| Crystal | Symmetry | Case | Theory | Remark | Result |
|---|---|---|---|---|---|
| NbWSe₄ | #187 | - | SCAN | - | density of states within about 0.4 eV of the Fermi level 0.376 states/eV per atom |
| Nb4C5 | I4/m | - | PW91 | - | density of states within about 0.4 eV of the Fermi level 0.399 states/eV per atom |
| PtPdSi | #216 | neutral silicon on the platinum site, supercell of 24 atoms | DFT (r2SCAN) | doubtful | density of states within about 0.4 eV of the Fermi level 0.440 states/eV per atom |
| A15 Mo₃Al | - | manganese on the aluminum site, dopant: Mn, 25% | SCAN | - | density of states within about 0.4 eV of the Fermi level 0.514 states/eV per atom; spin polarisation near the Fermi level 13.68 %; net spin moment of the cell 3.998 μB; largest spin moment on one atom 3.448 μB |